First-principles data

Formula; Symmetry; Functional; Calculated Eg (direct) [eV]
Mg2SnSiSb4; I-4, tetragonal; PBE0; 2.037